First-principles data

am-InGaZnO$_{4}$, O atom (bonded to 1 In, 1 Ga and 2 Zn; 3.78 Å from the defect) at interstitial H (charge +1; as a hydroxyl; nearest metals Ga at 2.3 Å, In at 2.6 Å, Ga at 2.6 Å, Zn at 2.7 Å and Ga at 2.9 Å) | DFT-r2SCAN (remark: not checked against measurements; a learned potential made the glass; without the cell's charged background, about 0.2 eV higher per unit of positive charge; with the core hole its sign may differ) | O 1s BE shift (initial state only) vs. mean O BE of the defect-free film 0.33 eV | O 1s binding energy shift in the initial-state approximation, relative to the same atom without the defect 0.21 eV